Computed values

| Formula | Space group | Functional | Result |
|---|---|---|---|
| GeSbS3 | R-3 | HSEsol | calculated VBM–CBM gap 0.83 eV |
| Y<sub>3</sub>CuZn<sub>3</sub>Si<sub>2</sub> | P-62m, no. 189 | HSE | DOS within ~0.2 eV of E<sub>F</sub> 0.205 states/eV per atom |